First-principles data

With optB86b-vdW, we obtain for a bilayer of WSiGeN4 (N-Si-N-W-N-Ge-N from the bottom) on WSi2N4 in AbBcBbA CbBaBbC stacking (atomic planes listed from the bottom, A/B/C for anions, layers strained to share one in-plane unit cell) (remark: not checked against measurements) an energy of this stacking minus that of AbBcBbA BaAcAaB stacking of 43.45 meV per unit cell, an interlayer distance between facing atomic planes of 3.118 Å, a dipole potential step (upper vacuum relative to lower vacuum) of -542.6 mV, an interlayer shear mode (SM) frequency for rigid layers of 7.5 cm⁻¹ and a rigid-layer compressional mode frequency of 25.1 cm⁻¹.